Simulation summary

According to r²SCAN+U, AlCrNbO6 (space group P4_2nm) has a net magnetic moment μ of 0.22 μB per atom.